{"compound": "Cs2Al2As2O7", "space_group": "Imm2", "system": "(010) surface plane, a half layer of Cs2O termination above AlO, from the bulk band edges", "method": "HSE06", "E_vac − E_VBM [eV]": 5.03}
{"compound": "C7H7MnN7O", "space_group": "Cc", "system": "(010) surface plane, N termination above H, N (out of CN), H (out of CH2), HN (out of CHN), C (out of CHN), CH (out of CH2), C (out of CN), 2 H, C and N, from the bulk band edges", "method": "r²SCAN+rVV10", "E_vac − E_VBM [eV]": 5.17}
{"compound": "lithium lanthanum arsenide (Li3LaAs2)", "space_group": "P-3m1", "system": "(01-12) surface plane, As termination above Li, from the bulk band edges", "method": "HSE06", "E_vac − E_VBM [eV]": 4.27}
{"compound": "CaMn(BO3)2", "space_group": "R-3", "system": "(01-12) surface plane, a half layer of O termination above B, O, a half layer of O and CaMn, from the bulk band edges", "method": "HSE06", "E_vac − E_VBM [eV]": 8.63}
{"compound": "BiOSe", "space_group": "I4/mmm", "system": "(103) surface plane, a half layer of Bi termination above OSe, from the bulk band edges", "method": "HSE06", "E_vac − E_VBM [eV]": 5.41}
{"compound": "potassium cobalt chloride (K2CoCl4)", "space_group": "P2_1/c", "system": "(100) surface plane, K termination above Cl, from the bulk band edges", "method": "r²SCAN+U+rVV10", "E_vac − E_VBM [eV]": 6.09}
{"compound": "wurtzite GaAs", "space_group": "P6_3mc", "system": "(10-10) surface plane, GaAs termination above GaAs, from the bulk band edges", "method": "HSE06", "E_vac − E_VBM [eV]": 5.20, "lab value": "GaAs (F-43m): ionisation energy 5.56 eV"}
{"compound": "YRuO4", "space_group": "P21/c", "system": "(10-1) surface, ending in 2 O over O, from the bulk band edges", "method": "r2SCAN", "E_vac − E_VBM [eV]": 6.74}
{"compound": "Li5NBr2", "space_group": "Immm", "system": "(001) surface plane, Br termination above 2 Li, from the bulk band edges", "method": "r2SCAN", "E_vac − E_VBM [eV]": 4.80}
{"compound": "Li3SrMnN3", "space_group": "R-3", "system": "(10-14) surface, ending in Li (out of LiN) over N (out of LiN) and Li, from the bulk band edges", "method": "HSE06", "E_vac − E_VBM [eV]": 3.67}
{"compound": "Be2SnSiAs4", "space_group": "I-4", "system": "(001) surface, ending in half a plane of BeSn over 2 As, from the bulk band edges", "method": "HSE06", "E_vac − E_VBM [eV]": 4.90}
{"compound": "chalcopyrite CdSiP2", "system": "(001) surface plane, a half layer of P termination above CdSi, from the bulk band edges", "method": "HSE06", "E_vac − E_VBM [eV]": 6.12}
{"compound": "pyrochlore Y2Hf2O7", "system": "(211) surface plane, a half layer of YHfO termination above O, from the bulk band edges", "method": "r2SCAN", "E_vac − E_VBM [eV]": 5.16}
{"compound": "La3ONSe2", "space_group": "C2/m", "system": "(001) surface plane, Se termination above La, from the bulk band edges", "method": "r2SCAN", "E_vac − E_VBM [eV]": 5.52}
{"compound": "orthorhombic Ba2SiO4", "system": "(101) surface plane, 2 O termination above Ba, from the bulk band edges", "method": "HSE06", "E_vac − E_VBM [eV]": 5.86}
{"compound": "chalcopyrite AgInTe2", "system": "(110) surface plane, AgInTe2 termination above AgInTe2, from the bulk band edges", "method": "r²SCAN+rVV10", "E_vac − E_VBM [eV]": 5.17}
{"compound": "α′H-Ca2SiO4", "system": "(010) surface plane, a half layer of Ca termination above O, from the bulk band edges", "method": "HSE06", "E_vac − E_VBM [eV]": 5.97}
{"compound": "Ca7NbSi2N9", "space_group": "P21/m", "system": "(010) surface, ending in Ca over 2 Ca, from the bulk band edges", "method": "r2SCAN", "E_vac − E_VBM [eV]": 2.74}
{"compound": "bismuth gold oxide (Bi3AuO6)", "space_group": "P2/m", "system": "(110) surface plane, O termination above O and O, from the bulk band edges", "method": "HSE06", "E_vac − E_VBM [eV]": 6.11}
{"compound": "Mg2(BO3)F", "space_group": "Pnma", "system": "(210) surface, ending in O2F over O, from the bulk band edges", "method": "r2SCAN", "E_vac − E_VBM [eV]": 6.45}
{"compound": "C2H4O6P2Sn2", "space_group": "P2_1/c", "system": "(11-1) surface plane, Sn (out of SnC) termination above O, O, a half layer of O, P, HO, Sn, H, H2PO2, C (out of SnC) and C, from the bulk band edges", "method": "HSE06", "E_vac − E_VBM [eV]": 6.83}
{"compound": "potassium niobium sulfide (KNbS2)", "space_group": "P6_3/mmc", "system": "(10-10) surface plane, a half layer of KNb termination above S, from the bulk band edges", "method": "HSE06", "E_vac − E_VBM [eV]": 2.74}
{"compound": "Ag2ZnSiS4", "space_group": "Pc", "system": "(011) surface plane, a half layer of Ag termination above S, from the bulk band edges", "method": "r2SCAN", "E_vac − E_VBM [eV]": 6.14}
{"compound": "platinum tin oxide (PtSnO4)", "space_group": "I4_1md", "system": "(110) surface plane, 2 O termination above PtSn, from the bulk band edges", "method": "HSE06", "E_vac − E_VBM [eV]": 8.05}